Calculated properties

At the LDA + Kubo-Greenwood on PBEsol geometries level, randomly placed Si vacancies in PtSi (Pnma) (6.0 per 100 lattice sites, or 12% of the Si sites, atoms at rest, averaged over directions) (remark: not checked against measurements; the perfect host distorts too; part may come from the host's own distortion; a cell changed shape, which a film might not allow) shows a residual resistivity of 115 μΩ cm and a residual resistivity per defect concentration of 19 μΩ cm per % of sites.

At the rev-vdW-DF2 level, hexagonal V₄Al₂₃ (P6₃/mmc) shows a volume of 16.0 Å³ per atom.

At the B2GP-PLYP-D3(BJ)//ωB97X-D3(BJ) level, the gas-phase dissociative electron attachment e⁻ + RhMeF2 → RhMeF⁻ + F (remark: not checked against measurements) shows a thermochemical threshold energy at 0 K of 1.89 eV.

According to PBEsol, B2 MgHg (r2SCAN lattice parameters and atomic positions) has a mean Fermi velocity of 15.3 ×10⁵ m/s.

According to r2SCAN+rVV10//rev-vdW-DF2, the loss of hydrogen from SiH₂N(C(CH₃)(NCH₃))(CH₃)* to yield SiHN(C(CH₃)(NCH₃))(CH₃)* and H* on the Si-terminated (011) facet of IrSi (Miller indices for a unit cell with b < a < c) (remark: not checked against measurements) has a reaction energy (each species adsorbed separately) of -0.52 eV.

According to B2GP-PLYP-D3(BJ)//ωB97X-D3(BJ), the gas-phase dissociative electron attachment e⁻ + CH2NHMe → CH2=NH + CH3⁻ (parent molecule: methylaminomethyl radical) (remark: not checked against measurements) has a thermochemical threshold energy at 0 K of 0.87 eV.

According to DD-RSH-CAM, selenium on the nitrogen site in α-Si₃N₄ (substitutional on Wyckoff letter c (multiplicity 6), silicon coordination number 3, mean neighbour distance 1.73 Å) has a distance from the Se atom to its nearest neighbour, Si (charge +1) of 2.18 Å, a displacement of the Se atom from the lattice site (charge +1) of 0.61 Å, a distance from the Se atom to its nearest neighbour, Si (charge -1) of 2.18 Å, a displacement of the Se atom from the lattice site (charge -1) of 0.49 Å, a distance from the Se atom to its nearest neighbour, Si (charge -3) of 2.40 Å and a displacement of the Se atom from the lattice site (charge -3) of 2.10 Å.

According to r2SCAN, substitutional F at the O site in a-InGaZnO with In:Ga:Zn = 4:2:3 (parent site O, CN = 4: Zn (2.08 Å), In (2.11, 2.18, 2.21 Å)) (remark: a learned potential made the glass; not checked against measurements; one site in one model; in a larger cell the conduction band may take its electrons) has a transition level below conduction band (+1/-1) of -1.09 eV.

At the HSE06 level, interstitial Ir in wurtzite GaN (P63mc) (net spin 1 μB at charge +2 and 0 μB at charge +1) (remark: one charge is never the lowest (negative U); such values missed their lab check) shows an emission width at 0 K (electron capture at charge +2) of 0.43 eV.

According to rev-vdW-DF2, OH adsorbed on Si-terminated t-MoSi₂(112) (remark: this method missed its lab check) has a formation energy (against H2O(g) and H2(g)) of -1.34 eV.

At the r2SCAN-D4//ωB97X-D3(BJ) level, the product complex of the gas-phase reaction HF + Si(OH)3(Si(OH)3) → SiH(OH)3 + SiF(OH)3 (singlet; second reactant: a molecular model of an oxygen vacancy, which is an Si-Si bond; surface modeled: silica) (remark: not checked against measurements) shows an enthalpy at 298 K relative to the separated reactants of -223.8 kJ/mol.

According to r2SCAN+rVV10, the etch step (*Ge)2SiF2 + HF(g) → (*Ge)SiF3 + *GeH (HF breaking the Si-Ge back bond; once the site has reacted with 1 F2; Ge in place of three of the site's Si neighbours) on Si(100)-(2×1) passivated with one F per dimer atom (two per dimer) (periodic surface cell, 1.18 nm² in area) (remark: not checked against measurements) has an adsorption energy before reaction (negative if bound) of -0.37 eV and a reaction energy (from the separated reactants to the product) of -1.13 eV.

According to r2SCAN ΔSCF, a random atom in amorphous phase of In-Ga-Zn-O with 5:1:3 cation stoichiometry (without defects) (remark: not checked against measurements; a learned potential made the glass) has a core-level In 3d binding-energy shift (relative to its element's mean in the defect-free film, highest of 8 sites) of 0.41 eV, a scatter (1σ) of the core-level In 3d binding-energy shift (over 8 sites) of 0.21 eV, a core-level O 1s binding-energy shift (relative to its element's mean in the defect-free film, mean over 32 sites) of -0.06 eV, a core-level O 1s binding-energy shift (relative to its element's mean in the defect-free film, lowest of 32 sites) of -0.88 eV, a core-level O 1s binding-energy shift (relative to its element's mean in the defect-free film, highest of 32 sites) of 0.82 eV and a scatter (1σ) of the core-level O 1s binding-energy shift (over 32 sites) of 0.38 eV.

According to detailed balance with unit sticking on optB88-vdW//rev-vdW-DF2, F adatom on Cu(111) (remark: the same calculation in rev-vdW-DF2 missed its lab check on binding energies) has a log10 of the desorption rate constant in s⁻¹ (200 °C) of -28.2, a log10 of the desorption rate constant in s⁻¹ (300 °C) of -20.7 and a log10 of the desorption rate constant in s⁻¹ (400 °C) of -15.5.

At the PBE0-D3(BJ) level, gaseous CdF shows a dipole moment of 3.69 D, a HOMO energy of -6.68 eV, a computed HOMO-LUMO gap of 2.90 eV, a zero-point energy of 3.1 kJ/mol, a standard entropy at 298 K of 242 J/(mol K) and a harmonic wavenumber of the strongest infrared band of 511 cm-1.

At the transition-state theory on r2SCAN+rVV10 level, the reaction Si-O + H2O → Si-OH + H-O of one molecule with one Si-O bond in amorphous SiO_x network with stoichiometry x = 1.75 (represented by Si₄₀O₇₀) (at one 1.64 Å bond picked for a low transition state and for a low product, with the attacked Si bonded to 3 O and 1 Si, and the leaving O to 2 Si at an angle of 139° to the bond) (remark: not checked against measurements; the glass is a bond-switching model; no tunnelling or back reaction) shows a log10 of the prefactor in s⁻¹ (including the zero-point term, 900 °C) of 11.5.

At the scalar-relativistic LDA level, an isolated pair of neutral Ti and I atoms (lowest electronic state found, relative to the separate atoms) (remark: not checked against measurements) shows an interaction energy (0.6 Å apart) of 1064.7 eV, an interaction energy (0.7 Å apart) of 626.1 eV, an interaction energy (0.8 Å apart) of 395.1 eV, an interaction energy (0.9 Å apart) of 261.4 eV, an interaction energy (1 Å apart) of 175.4 eV and an interaction energy (1.1 Å apart) of 116.8 eV.

At the a collision-limit estimate on PBE0-D3(BJ) level, the gas-phase reaction Ti(C5Me5)(OtBu)3 → Ti(C5Me5)(OtBu)2 + OtBu (remark: not checked against measurements) shows a log10 of an upper bound on the high-pressure rate constant in s⁻¹ (200 °C) of -16.9, a log10 of an upper bound on the high-pressure rate constant in s⁻¹ (300 °C) of -10.3 and a log10 of an upper bound on the high-pressure rate constant in s⁻¹ (400 °C) of -5.6.

According to B3LYP-D4/C-PCM with 12 explicit outer waters, [SiO(C₂H₃NO₂)(OH)₂]2- (solvent: water) (tetrahedral, singlet, ligand bound by 1 O on N; ligand, in any protonation state: acetohydroxamate) has a mean bond length from Si to the ligand's O on N of 1.679 Å, a mean bond length from Si to oxo of 1.586 Å, a mean bond length from Si to hydroxide of 1.652 Å, a number of hydrogen bonds donated to the outer waters of 1 and a number of hydrogen bonds accepted from the outer waters of 9.

At the r2SCAN level, a complex of gallium on the aluminum site and a nitrogen vacancy in wurtzite AlN (P6₃mc) (lowest-energy structure taken separately for each charge) (remark: not checked against measurements) shows a transition level above valence band (+1/0) of 3.43 eV, a pressure coefficient of the transition level's height above the valence band (+1/0) of 0 meV/GPa and a pressure coefficient of the transition level's depth below the conduction band (+1/0) of 42 meV/GPa.

At the PBEsol level, wurtzite AlN with Yb on 25% of the cation sites (stress-free, one quasi-random Al36Yb12N48 cell, single domain) (remark: the same calculation in r2SCAN+rVV10 missed its lab check) shows a piezoelectric constant d33 of 15.1 pm/V, a piezoelectric constant d31 of -6.1 pm/V, a piezoelectric constant d15 of -4.0 pm/V and a piezoelectric constant d33,f of a clamped film (along c) of 8.80 pm/V.

According to r2SCAN on r2SCAN+rVV10 geometries, reacted SOCl2 (split into ClOS (on Si) and Cl (on Ge)) on Si₀.₅Ge₀.₅(100)-(2×1) with the dangling bond of every dimer atom saturated by one H (adsorbed at an areal density of 0.82/nm²) (remark: one random arrangement of the alloy; other products may be lower) has a shift of the vacuum level by the adsorbate (relative to the adsorbate-free surface) of 0.49 eV.

At the PBEsol at r2SCAN's lattice level, F on O's site in monoclinic HfO2 (P21/c) (charge -1, at a 3-fold site of O, C1 symmetry, atom: the defect's F, with 3 Hf and 2 O as neighbours) shows a single-atom (Einstein) wavenumber (stiffest axis, with all other atoms held) of 451 cm-1.

According to transition-state theory on optB88-vdW//r2SCAN+rVV10 (no better than guessing on published processes), the initial uptake of HfI4 after the inhibitor trimethoxy(propyl)silane (100 Pa; a full layer wherever it stays) on bare Ru(0001) as against amorphous HfO₂ with 6.7 × 10¹⁴ OH/cm² (10 Pa precursor partial pressure) (remark: r2SCAN+rVV10 missed its lab check on sticking probabilities; first steps on ideal surfaces, not a film's selectivity; one patch of a glass that a learned potential made; this approach missed its lab check on selectivity; uptake on Ru(0001) is rough) has a log10 of the uptake rate on Ru(0001) over that on HfO2 (150 °C) of 10.8.